First-principles data

Within r2SCAN+rVV10, the ligand transfer Cl* + Ga(CH3)3 → CH3* + GaCl(CH3)2, which hands CH3 to a top Cu atom (originally bonded to 3 Cl) on CuCl (110) surface (in-plane supercell area: 1.60 nm2) (remark: other bonds change too; the whole slab distorted, so it may not be the real surface) is found to have an interatomic C-Cu distance in the activated complex (bond made by the reaction) of 1.91 Å, an interatomic Ga-Cl distance in the activated complex (bond made by the reaction) of 2.33 Å, a gallium-carbon distance in the transition-state geometry, for the bond that breaks of 3.03 Å and a ν_imag of the transition state (lower bound) of 36 1/cm.